Calculated properties

Q: What does r²SCAN give for AgSSe2SrY [Cmcm] (at a temperature of 600 K)?
A: The phonon frequency below which 50% of the heat is carried is 40 cm-1 and the phonon frequency below which 90% of the heat is carried is 134 cm-1.

Q: What does r²SCAN give for La3Bi5O12 [I-43m] (at 300 K)?
A: The median phonon mean free path for heat conduction is 63 nm, the median phonon group velocity (heat-carrying modes) is 2.1 km/s and the median lifetime of heat-carrying phonons is 22 ps.

Q: What does r2SCAN+rVV10 and r2SCAN give for BaGa2GeSe6 [P1]?
A: The frequency of the most intense Raman mode is 187 cm-1, the area fraction of the most intense Raman line in per cent is 31, the absolute Raman efficiency of the dominant peak is 3600 ×10⁻⁹ per cm per sr, the total Raman scattering efficiency is 12000 ×10⁻⁹ per cm per sr and the mean optical dielectric constant is 6.61.

Q: What does r²SCAN give for CuCrHfS4 [Imma] (at 300 K)?
A: The intragranular κ_lat along the a axis (grain size 100 nm) is 3.7 W m-1 K-1, the grain-interior phonon thermal conductivity parallel to b at 100 nm grain size is 3.8 W m-1 K-1 and the intragrain lattice thermal conductivity along c for a grain size of 100 nm is 2.2 W m-1 K-1.

Task: estimate the r2SCAN+U and HSE06 result for B2CrF8 [C2/c].
Answer: highest LO frequency of the IR-active modes 1286 cm-1

Task: estimate the r2SCAN+U result for brownmillerite Ca2FeGaO5 (at a temperature of 300 K).
Answer: 3rd-order/2nd-order force ratio in percent for thermal displacements with classical statistics 17, percent of heat-carrying phonon scattering due to four-phonon processes 8 and percentage contribution of tunneling to thermal conductivity 23

Task: estimate the r2SCAN+rVV10 result for MnZrSe3 [P21/m] (at 600 K).
Answer: κL 0.94 W m-1 K-1, kL (no isotope scattering) 0.94 W m-1 K-1, κL at 100 nm grain size 0.84 W m-1 K-1, lattice component of thermal diffusivity 0.53 mm²/s, CV per unit volume 1.76 MJ/(m³ K) and specific-heat-weighted anharmonic phonon linewidth in percent of frequency 6.7

Q: What does r2SCAN + spin-orbit coupling give for electron carriers in Ba2BiSbZn [Cmc2_1] (remark: The undoped crystal's own electrons and holes change the coefficient by 10 μV/K or more up to 10¹⁹ per cm³ at 600 K and up to 10¹⁹ at 900 K, and the second set's often at heavier doping and lower temperature too. Those values hang on the gap, and on giving electrons and holes the same relaxation time. r2SCAN usually makes a gap too narrow. HSE06 gives these bands a gap of 0.25 eV)?
A: The maximum power factor per unit relaxation time (PF/τ) for Seebeck magnitudes ≥ 100 μV/K at room temperature is 1.1 ×10¹⁰ W/(m K² s) and the maximum power factor per unit relaxation time (PF/τ) for Seebeck magnitudes ≥ 100 μV/K at 600 K is 11 ×10¹⁰ W/(m K² s).